Simulation summary

Calculations on the (010) surface of BaSb2Te4 (P21/c) with r2SCAN (remark: perhaps lowered by a distortion) yield a surface energy σ of 0.3 J m-2.

With r2SCAN, we obtain for Mg8VO9 (I4/mmm) a largest atom-resolved magnetic moment of 2.11 μ_B, a saturation magnetization of 0.00 T and a ferromagnetic stabilization energy relative to the lowest competing magnetic order of -269 meV per magnetic atom.

With r²SCAN+rVV10, we obtain for MgSn2As2 (I41/amd) a first-step O2 uptake by mass of 2.3 %.

With r²SCAN+rVV10, we obtain for AuSiNS (P21) an enthalpy of formation of -0.6 eV per atom.

Calculations on YAgTa2Te6 (Cm) with r²SCAN+rVV10 yield a net magnetization of 0.0 μB per atom.

Calculations on Ag3ZnO2 (P-3m1) with r2SCAN yield an enthalpy of formation of -0.5 eV per atom.

Calculations on AuRhGe2S6 (Pc) with r²SCAN+rVV10 yield an enthalpy of formation of -0.4 eV per atom.

Calculations on Zn3O2(CO3) (P21) with r²SCAN+rVV10 yield an enthalpy of formation of -1.6 eV per atom.

With r2SCAN, we obtain for W2MoN5 (P31m) a density ρ of 10.57 g/cm3, a cohesive energy per atom of 6.15 eV per atom and a DOS at the Fermi level of 0.08 per eV per atom.

Calculations on Zn2BeO3 (P42/mnm) with r2SCAN yield a computed E_gap of 2.7 eV.

Calculations on BaMo2O6 (P-1) with r2SCAN yield a volume of 15 A^3/atom.

With r2SCAN, we obtain for Ga5RuO4 (P21/c) a density ρ of 7.21 g/cm3, a formation energy ΔE_cp relative to the most competing phases of 80 meV atom⁻¹, a cohesive energy per atom of 4.64 eV per atom and a DOS at the Fermi level of 0.14 per eV per atom.

Calculations on Ti2Co3RuIn2 (Pn-3m) (double counting: fixed, bands: r2scan, kelvin: 600) with r²SCAN+DMFT at 600 K with a fixed double counting, paramagnetic yield a DMFT-calculated electronic gap of the paramagnet of 0.0 eV, a largest long-lived local moment along one axis in paramagnetic DMFT of 0.33 μ_B and a largest instantaneous local magnetic moment along one axis from DMFT of 1.54 μ_B.

With r2SCAN, we obtain for In3C2 (P-3m1) a volume of 18 A^3/atom.

With r²SCAN+rVV10, we obtain for AlSnN (P3m1) an enthalpy of formation of -1.1 eV per atom.

Calculations on the (0001) surface of TlAg2IO6 (R-3) with r²SCAN+rVV10 yield a work function of 5.6 eV.